First-principles data

Calculations on Ni2MnLa (space group R-3m) with DFT-r2SCAN yield a modulus of rigidity of 32.8 GPa, an elastic modulus of 86.8 GPa, a transverse contraction ratio of 0.32, a density of 7.01 g/cm^3, an incompressibility K of 82.2 GPa and an elastic anisotropy index Aᵁ of 0.99.

Calculations on Pt2Ni5Co2 (space group C2/m) with DFT-r2SCAN yield a n(Co 3d) per atom summed over filled states of 7.7, a normalized first moment of the occupied Co 3d projected density of states about E_F of -2.93 eV, a n(Ni 3d) per atom summed over filled states of 8.8, a normalized first moment of the occupied Ni 3d projected density of states about E_F of -2.28 eV, a n(Pt 5d) per atom summed over filled states of 9.0 and a normalized first moment of the occupied Pt 5d projected density of states about E_F of -4.07 eV.

Calculations on V6MgO5F19 (space group P1) with r2SCAN+U+rVV10 yield an average Bader charge of Mg of 1.80 e, an average Bader charge of V of 2.44 e, an average Bader charge of O of -0.86 e and an average Bader charge of F of -0.64 e.

Calculations on VTl2IBr5 (space group Imm2) with r2SCAN+U+rVV10 yield an average vanadium spin moment with its induced spin polarisation included of 1 μB.

With DFT-HSE06, we obtain for Ba2BiV2O11P (space group P2_1/c) a calculated bandgap energy of 4.55 eV.

With DFT-r2SCAN, we obtain for PdCuTeO6 (space group C2/c) a C46 of -11.2 GPa.

Calculations on ZnIrRhGe (space group F-43m) with DFT-r2SCAN yield a Rh 4d projected DOS at the Fermi level (states/eV per Rh atom) of 0.68, an Ir 5d projected DOS at the Fermi level (states/eV per Ir atom) of 0.51, a Zn 3d projected DOS at the Fermi level (states/eV per Zn atom) of 0.009, a Ge 4s projected DOS at the Fermi level (states/eV per Ge atom) of 0.13 and a Ge 4p projected DOS at the Fermi level (states/eV per Ge atom) of 0.21.

With DFT-r2SCAN, we obtain for RbPO3 (space group P2_1/c) an E_above_hull of 0.0 meV per atom, a cohesive energy of 4.98 eV per atom and a density of 3.29 g/cm^3.